Computed values

ωB97M-V/C-PCM//B3LYP-D4 gives Si-N bond scission by aqueous H3PO4 in Si(OH)3-N(SiH3)2 (a model cluster for Si3N4) (3 additional explicit H₂O, etchant at 1 mol L⁻¹, associative reaction path) (remark: this method missed its lab check) a Gibbs energy of the reactant complex relative to the separated reactants (25 °C) of 34.9 kJ/mol, a Gibbs energy of the first transition state relative to the separated reactants (Si-O forms, 25 °C) of 70.2 kJ/mol, a Gibbs energy of the intermediate relative to the separated reactants (adduct, 25 °C) of 26.4 kJ/mol, a Gibbs energy of the second transition state relative to the separated reactants (Si-N breaks, 25 °C) of 26.4 kJ/mol and a Gibbs energy of the product complex relative to the separated reactants (25 °C) of 1.7 kJ/mol.
r²SCAN-D4/SMD//B3LYP-D4 gives Si-F bond cleavage in Si(SiH3)3-F (cluster model of halogen-etched Si) by aqueous OH⁻ (no further explicit waters, etchant at 1 mol/L, associative path) (remark: this method missed its lab check; with so few waters the separated reactants lie too high, so the etchant seems too reactive) a Gibbs energy of the reactant complex relative to the separated reactants (25 °C) of 16.7 kJ/mol, a Gibbs energy of the intermediate relative to the separated reactants (adduct, 25 °C) of -79.0 kJ/mol, a Gibbs energy of the second transition state relative to the separated reactants (Si-F breaks, 25 °C) of -47.5 kJ/mol and a Gibbs energy of the product complex relative to the separated reactants (25 °C) of -76.8 kJ/mol.
PBE0-D3(BJ)/SMD//B3LYP-D4 predicts that Si–N bond cleavage in Si(NHSiH3)2(OH)-NHSiH3 (silicon nitride cluster model) via acid hydrolysis with aqueous H3O⁺ (3 additional explicit H₂O, etchant at 1 mol L⁻¹, associative reaction path) (remark: this method missed its lab check) has a Gibbs energy of the reactant complex relative to the separated reactants (25 °C) of 16.5 kJ/mol, a Gibbs energy of the first transition state relative to the separated reactants (Si-O forms, 25 °C) of 54.7 kJ/mol, a Gibbs energy of the intermediate relative to the separated reactants (adduct, 25 °C) of 40.3 kJ/mol, a Gibbs energy of the second transition state relative to the separated reactants (Si-N breaks, 25 °C) of 43.2 kJ/mol and a Gibbs energy of the product complex relative to the separated reactants (25 °C) of -29.1 kJ/mol.
r²SCAN-D4/SMD//B3LYP-D4 predicts that the aqueous cleavage of the Si-N bond of Si(NH2)2F-NHSiH3 (a cluster model of silicon nitride) by HF2⁻ (3 further explicit waters, etchant at 1 mol/L, associative path) (remark: this method missed its lab check) has a Gibbs energy of the reactant complex relative to the separated reactants (25 °C) of 14.4 kJ/mol, a Gibbs energy of the first transition state relative to the separated reactants (Si-F forms, 25 °C) of 32.2 kJ/mol, a Gibbs energy of the first intermediate relative to the separated reactants (adduct, 25 °C) of -41.8 kJ/mol, a Gibbs energy of the second transition state relative to the separated reactants (Si-F forms, 25 °C) of 9.0 kJ/mol, a Gibbs energy of the second intermediate relative to the separated reactants (adduct, 25 °C) of -23.9 kJ/mol and a Gibbs energy of the third transition state relative to the separated reactants (H transfer, 25 °C) of -11.1 kJ/mol.
PBE0-D3(BJ)/SMD//B3LYP-D4 gives aqueous-phase Si–N bond cleavage by H2O, assisted by H3PO4, at the Si(OH)2-NH linkage of the ring Si(OH)2NH(SiH2NH)2 (cluster model of silicon nitride) (3 additional explicit H₂O, etchant at 1 mol L⁻¹, associative reaction path) (remark: this method missed its lab check) a Gibbs energy of the reactant complex relative to the separated reactants (25 °C) of 5.1 kJ/mol, a Gibbs energy of the first transition state relative to the separated reactants (Si-O forms, 25 °C) of 41.7 kJ/mol, a Gibbs energy of the first intermediate relative to the separated reactants (adduct, 25 °C) of 20.2 kJ/mol, a Gibbs energy of the second intermediate relative to the separated reactants (adduct, 25 °C) of 18.2 kJ/mol, a Gibbs energy of the third transition state relative to the separated reactants (H transfer, 25 °C) of 24.4 kJ/mol and a Gibbs energy of the third intermediate relative to the separated reactants (adduct, 25 °C) of 20.4 kJ/mol.
PBE0-D3(BJ)/SMD//B3LYP-D4 predicts that H2F3⁻ attack on a Si(OSiH3)3-OH cluster representing SiO2 with Si–O bond rupture in aqueous medium (3 additional explicit H₂O, etchant at 1 mol L⁻¹, associative reaction path) (remark: this method missed its lab check) has a Gibbs energy of the reactant complex relative to the separated reactants (25 °C) of 23.2 kJ/mol, a Gibbs energy of the first transition state relative to the separated reactants (Si-F forms and H transfer, 25 °C) of 62.0 kJ/mol, a Gibbs energy of the intermediate relative to the separated reactants (adduct, 25 °C) of 35.5 kJ/mol, a Gibbs energy of the second transition state relative to the separated reactants (Si-O breaks, 25 °C) of 48.7 kJ/mol and a Gibbs energy of the product complex relative to the separated reactants (25 °C) of 11.2 kJ/mol.
r²SCAN-D4/SMD//B3LYP-D4 predicts that aqueous-phase Si–F scission of Si(OH)3-F by H3PO4 (3 additional explicit H₂O, etchant at 1 mol L⁻¹, associative reaction path) (remark: this method missed its lab check) has a Gibbs energy of the reactant complex relative to the separated reactants (25 °C) of 4.8 kJ/mol, a Gibbs energy of the first transition state relative to the separated reactants (Si-O forms, 25 °C) of 29.1 kJ/mol, a Gibbs energy of the intermediate relative to the separated reactants (adduct, 25 °C) of 17.2 kJ/mol, a Gibbs energy of the second transition state relative to the separated reactants (Si-F breaks and H transfer, 25 °C) of 57.7 kJ/mol and a Gibbs energy of the product complex relative to the separated reactants (25 °C) of 20.8 kJ/mol.
r²SCAN-D4/SMD//B3LYP-D4 predicts that Si–Ge bond cleavage in SiH2(OH)-GeH3 (a cluster model of SiGe) by HF in aqueous solution (3 additional explicit H₂O, etchant at 1 mol L⁻¹, associative reaction path) (remark: this method missed its lab check) has a Gibbs energy of the reactant complex relative to the separated reactants (25 °C) of 16.3 kJ/mol, a Gibbs energy of the first intermediate relative to the separated reactants (adduct, 25 °C) of 49.4 kJ/mol, a Gibbs energy of the second transition state relative to the separated reactants (Si-Ge breaks, 25 °C) of 59.7 kJ/mol, a Gibbs energy of the second intermediate relative to the separated reactants (with the bond broken and a new group on the center, 25 °C) of 43.5 kJ/mol and a Gibbs energy of the product complex relative to the separated reactants (25 °C) of -82.4 kJ/mol.
r²SCAN-D4/SMD//B3LYP-D4 predicts that Si–O bond cleavage by aqueous OH⁻ in the low-k organosilicate cluster model Si(CH3)2(OH)-OSi(OH)3 (3 additional explicit H₂O, etchant at 1 mol L⁻¹, associative reaction path) (remark: this method missed its lab check) has a Gibbs energy of the reactant complex relative to the separated reactants (25 °C) of -30.7 kJ/mol, a Gibbs energy of the first transition state relative to the separated reactants (Si-O forms, 25 °C) of 41.4 kJ/mol, a Gibbs energy of the intermediate relative to the separated reactants (adduct, 25 °C) of 35.9 kJ/mol, a Gibbs energy of the second transition state relative to the separated reactants (Si-O breaks, 25 °C) of 52.8 kJ/mol and a Gibbs energy of the product complex relative to the separated reactants (25 °C) of -13.2 kJ/mol.
ωB97M-V/SMD//B3LYP-D4 gives the cleavage of the Ge–H bond in the Ge(GeH3)2(SiH3)–H cluster model of SiGe by OH⁻ in aqueous solution (microsolvated by 3 additional H2O, c(etchant) = 1 mol/L, direct path without an adduct) (remark: this method missed its lab check) a Gibbs energy of the reactant complex relative to the separated reactants (25 °C) of 32.0 kJ/mol, a Gibbs energy of the intermediate relative to the separated reactants (with the bond broken and a new group on the center, 25 °C) of 120.1 kJ/mol, a Gibbs energy of the second transition state relative to the separated reactants (H transfer, 25 °C) of 124.3 kJ/mol and a Gibbs energy of the product complex relative to the separated reactants (25 °C) of 26.4 kJ/mol.
ωB97M-V/C-PCM//B3LYP-D4 predicts that the oxidation of the Si–H bond in the silicon cluster model Si(SiH3)3–H by aqueous H2SO5 (3 extra waters included explicitly, relative to the preassociated etchant at 1 M, single-step oxidation path) (remark: this method missed its lab check) has a Gibbs energy of the reactant complex relative to the separated reactants (25 °C) of 40.7 kJ/mol and a Gibbs energy of the product complex relative to the separated reactants (25 °C) of -391.6 kJ/mol.
LC-ωPBE-D3(BJ)/SMD//B3LYP-D4 predicts that Si–N bond cleavage in the silicon oxynitride cluster model Si(NHSiH3)(OSiH3)(OH)-NHSiH3 by H3PO4 in aqueous solution (3 additional explicit H₂O, etchant at 1 mol L⁻¹, associative reaction path) (remark: this method missed its lab check) has a Gibbs energy of the reactant complex relative to the separated reactants (25 °C) of 24.4 kJ/mol, a Gibbs energy of the first transition state relative to the separated reactants (Si-O forms, 25 °C) of 44.9 kJ/mol, a Gibbs energy of the intermediate relative to the separated reactants (adduct, 25 °C) of 2.2 kJ/mol, a Gibbs energy of the second transition state relative to the separated reactants (Si-N breaks, 25 °C) of 22.1 kJ/mol and a Gibbs energy of the product complex relative to the separated reactants (25 °C) of -30.6 kJ/mol.
ωB97M-V/C-PCM//B3LYP-D4 gives the oxidation of the Ge–Si bond in Ge(OSiH3)(SiH3)2-SiH3 (a cluster model of native-oxide-covered SiGe) by aqueous peracetic acid (explicit solvation by 3 extra waters, 1 molar etchant, oxidation in more than one elementary step) (remark: this method missed its lab check) a Gibbs energy of the reactant complex relative to the separated reactants (25 °C) of 27.0 kJ/mol, a Gibbs energy of the first transition state relative to the separated reactants (Si-O forms and H transfer, 25 °C) of 90.7 kJ/mol, a Gibbs energy of the intermediate relative to the separated reactants (with the bond whole, 25 °C) of 77.3 kJ/mol, a Gibbs energy of the second transition state relative to the separated reactants (Ge-O forms, Ge-Si breaks, O-O breaks and H transfer, 25 °C) of 90.5 kJ/mol and a Gibbs energy of the product complex relative to the separated reactants (25 °C) of -434.8 kJ/mol.
ωB97M-V/C-PCM//B3LYP-D4 gives the aqueous oxidation of the Si-Ge bond of SiH2(OH)-Ge(GeH3)3 (a cluster model of SiGe) by H2O2 (3 further explicit waters, etchant at 1 mol/L, multistep oxidation) (remark: this method missed its lab check) a Gibbs energy of the reactant complex relative to the separated reactants (25 °C) of 36.8 kJ/mol, a Gibbs energy of the first intermediate relative to the separated reactants (adduct, 25 °C) of 97.4 kJ/mol, a Gibbs energy of the second intermediate relative to the separated reactants (adduct, 25 °C) of 44.2 kJ/mol, a Gibbs energy of the third transition state relative to the separated reactants (Ge-O forms, Si-Ge breaks, O-O breaks and H transfer, 25 °C) of 85.2 kJ/mol and a Gibbs energy of the product complex relative to the separated reactants (25 °C) of -414.1 kJ/mol.
ωB97M-V/SMD//B3LYP-D4 gives the aqueous cleavage of the Si-C bond of Si(OH)3-CH3 (a cluster model of a low-k organosilicate) by F⁻ with NH4⁺ (3 further explicit waters, etchant at 1 mol/L, its parts already together, associative path) (remark: this method missed its lab check) a Gibbs energy of the reactant complex relative to the separated reactants (25 °C) of 13.2 kJ/mol, a Gibbs energy of the first transition state relative to the separated reactants (Si-F forms, 25 °C) of 53.3 kJ/mol, a Gibbs energy of the intermediate relative to the separated reactants (adduct, 25 °C) of 39.9 kJ/mol, a Gibbs energy of the second transition state relative to the separated reactants (Si-C breaks and H transfer, 25 °C) of 164.0 kJ/mol and a Gibbs energy of the product complex relative to the separated reactants (25 °C) of -66.4 kJ/mol.
ωB97M-V/C-PCM//B3LYP-D4 gives the aqueous cleavage of the Si-O bond of Si(OH)3-OB(OH)3⁻ (a cluster model of borosilicate glass) by HF with H3O⁺ (3 further explicit waters, etchant at 1 mol/L, its parts already together, associative path) (remark: this method missed its lab check) a Gibbs energy of the reactant complex relative to the separated reactants (25 °C) of -64.3 kJ/mol, a Gibbs energy of the first transition state relative to the separated reactants (Si-F forms, 25 °C) of -10.2 kJ/mol, a Gibbs energy of the first intermediate relative to the separated reactants (adduct, 25 °C) of -22.2 kJ/mol, a Gibbs energy of the second intermediate relative to the separated reactants (adduct, 25 °C) of -39.6 kJ/mol, a Gibbs energy of the third transition state relative to the separated reactants (H transfer, 25 °C) of -33.5 kJ/mol and a Gibbs energy of the third intermediate relative to the separated reactants (adduct, 25 °C) of -32.8 kJ/mol.
LC-ωPBE-D3(BJ)/SMD//B3LYP-D4 predicts that the wet-chemical oxidation of the Ge-Ge bond in a GeH2(GeH3)-GeH3 cluster representing germanium by aqueous PAA (peracetic acid) (3 additional explicit water molecules, 1 M etchant, single-step oxidation) (remark: this method missed its lab check) has a Gibbs energy of the reactant complex relative to the separated reactants (25 °C) of 18.9 kJ/mol, a Gibbs energy of the transition state relative to the separated reactants (2 Ge-O bonds form, Ge-Ge breaks and O-O breaks, 25 °C) of 183.4 kJ/mol and a Gibbs energy of the product complex relative to the separated reactants (25 °C) of -330.7 kJ/mol.
DLPNO-CCSD(T)/CBS//B3LYP-D4 plus ωB97M-V/SMD solvation gives the aqueous cleavage of the Si-Si bond of Si(SiH3)2(OH)-SiH3 (a cluster model of silicon) by NH3 (3 further explicit waters, etchant at 1 mol/L, direct path with no adduct) (remark: this method missed its lab check) a Gibbs energy of the reactant complex relative to the separated reactants (25 °C) of 21.8 kJ/mol, a Gibbs energy of the first transition state relative to the separated reactants (Si-N forms and Si-Si breaks, 25 °C) of 133.5 kJ/mol, a Gibbs energy of the intermediate relative to the separated reactants (with the bond broken and a new group on the center, 25 °C) of 118.0 kJ/mol, a Gibbs energy of the second transition state relative to the separated reactants (H transfer, 25 °C) of 117.3 kJ/mol and a Gibbs energy of the product complex relative to the separated reactants (25 °C) of -23.6 kJ/mol.
ωB97M-V/C-PCM//B3LYP-D4 gives Si-O scission by HF(aq) in Si(OH)3-OTi(OH)3 (Ti silicate cluster) (3 additional explicit H₂O, etchant at 1 mol L⁻¹, associative reaction path) (remark: this method missed its lab check; includes the metal's uptake of water; the metal may hold too few waters; forms with a further bridge, which can be much lower, were left out) a Gibbs energy of the reactant complex relative to the separated reactants (25 °C) of 23.7 kJ/mol, a Gibbs energy of the first transition state relative to the separated reactants (Si-F forms, 25 °C) of 54.1 kJ/mol, a Gibbs energy of the first intermediate relative to the separated reactants (adduct, 25 °C) of 25.5 kJ/mol, a Gibbs energy of the second transition state relative to the separated reactants (H transfer, 25 °C) of 48.3 kJ/mol, a Gibbs energy of the second intermediate relative to the separated reactants (adduct, 25 °C) of 43.5 kJ/mol and a Gibbs energy of the third transition state relative to the separated reactants (Si-O breaks, 25 °C) of 42.3 kJ/mol.
LC-ωPBE-D3(BJ)/SMD//B3LYP-D4 gives the aqueous cleavage of the Ge-H bond of GeH3-H by water (3 further explicit waters, in pure water, direct path with no adduct) (remark: this method missed its lab check) a Gibbs energy of the reactant complex relative to the separated reactants (25 °C) of 18.0 kJ/mol, a Gibbs energy of the transition state relative to the separated reactants (Ge-O forms, Ge-H breaks and 4 H transfers, 25 °C) of 188.2 kJ/mol and a Gibbs energy of the product complex relative to the separated reactants (25 °C) of 19.4 kJ/mol.
PBE0-D3(BJ)/SMD//B3LYP-D4 gives Si-N bond scission by aqueous H3PO4 in Si(OH)3-NHSiF3 (a model cluster for Si3N4) (3 additional explicit H₂O, etchant at 1 mol L⁻¹, associative reaction path) (remark: this method missed its lab check) a Gibbs energy of the reactant complex relative to the separated reactants (25 °C) of 11.9 kJ/mol, a Gibbs energy of the first transition state relative to the separated reactants (Si-O forms, 25 °C) of 40.7 kJ/mol, a Gibbs energy of the first intermediate relative to the separated reactants (adduct, 25 °C) of 31.1 kJ/mol, a Gibbs energy of the second transition state relative to the separated reactants (H transfer, 25 °C) of 46.1 kJ/mol, a Gibbs energy of the second intermediate relative to the separated reactants (adduct, 25 °C) of 35.1 kJ/mol and a Gibbs energy of the third transition state relative to the separated reactants (H transfer, 25 °C) of 61.7 kJ/mol.
ωB97M-V/C-PCM//B3LYP-D4 gives the reaction of OH⁻ with Ge(OSiH3)3-SiH3 in water, breaking the Ge–Si bond (cluster model of native-oxide-covered SiGe) (3 additional explicit H₂O, etchant at 1 mol L⁻¹, associative reaction path) (remark: this method missed its lab check) a Gibbs energy of the reactant complex relative to the separated reactants (25 °C) of 44.7 kJ/mol, a Gibbs energy of the first intermediate relative to the separated reactants (adduct, 25 °C) of -16.5 kJ/mol, a Gibbs energy of the second transition state relative to the separated reactants (Ge-Si breaks, 25 °C) of 84.0 kJ/mol, a Gibbs energy of the second intermediate relative to the separated reactants (with the bond broken and a new group on the center, 25 °C) of 84.2 kJ/mol, a Gibbs energy of the third transition state relative to the separated reactants (H transfer, 25 °C) of 85.1 kJ/mol and a Gibbs energy of the product complex relative to the separated reactants (25 °C) of -60.2 kJ/mol.
LC-ωPBE-D3(BJ)/SMD//B3LYP-D4 predicts that the reaction of the F⁻ anion with Sc(OH)2(H2O)–NHSc(OH)2(H2O) (model compound for ScN) that cleaves the Sc–N linkage in water (with 3 extra explicit water molecules and 1 M etchant, route where the new group first attaches to the metal) (remark: this method missed its lab check; includes the metal's uptake of water; the metal may hold too few waters; forms with a further bridge, which can be much lower, were left out) has a Gibbs energy of the reactant complex relative to the separated reactants (25 °C) of -20.3 kJ/mol, a Gibbs energy of the first transition state relative to the separated reactants (Sc-F forms, 25 °C) of 1.3 kJ/mol, a Gibbs energy of the intermediate relative to the separated reactants (with the bond whole and a new group other than water on the metal, 25 °C) of -62.5 kJ/mol, a Gibbs energy of the second transition state relative to the separated reactants (Sc-N breaks and H transfer, 25 °C) of -16.8 kJ/mol and a Gibbs energy of the product complex relative to the separated reactants (25 °C) of -99.8 kJ/mol.
r²SCAN-D4/SMD//B3LYP-D4 predicts that the aqueous cleavage of the Si-O bond of Si((CH2)3NH2)(OH)2-OSiH3 (a cluster model of a low-k film or a silane's monolayer) by HF2⁻ (3 additional explicit H₂O, etchant at 1 mol L⁻¹, associative reaction path) (remark: this method missed its lab check) has a Gibbs energy of the reactant complex relative to the separated reactants (25 °C) of -15.5 kJ/mol, a Gibbs energy of the first transition state relative to the separated reactants (Si-F forms, 25 °C) of 26.3 kJ/mol, a Gibbs energy of the intermediate relative to the separated reactants (adduct, 25 °C) of 13.7 kJ/mol, a Gibbs energy of the second transition state relative to the separated reactants (Si-O breaks, 25 °C) of 37.7 kJ/mol and a Gibbs energy of the product complex relative to the separated reactants (25 °C) of -1.2 kJ/mol.